Q: What does r²SCAN molecular dynamics give for the recoil ejection of Br from the surface of p(2×2)-reconstructed Ge(100) slab (initially adsorbate-free, tilted dimers) with HBr added at an areal density of 1.6 nm⁻² (outermost Br coordinated to 1 Ge of the surface, one run after a 3.871 eV kick straight out along the normal, lateral cell area 1.28 nm², 0 K)?
A: The peak retarding force on the recoiling bromine atom is 1.96 eV/Å, the outward normal displacement of Br at peak force is 0.72 angstrom, the polar emission angle as the Br comes clear of the surface is 18 deg, the kinetic energy of Br parallel to the surface at the moment of escape is 0.05 eV, the kinetic energy of the substrate when Br clears the surface is 0.16 eV and the Δr$_{max}$ of the slab atoms as the ejected Br comes clear is 0.61 angstrom.